Simulation summary

r2SCAN gives CaIrGe2 (R-3m) a density of states within about 0.2 eV of the Fermi level of 0.551 states/eV per atom and a mean Fermi velocity of 4.406 10⁵ m/s.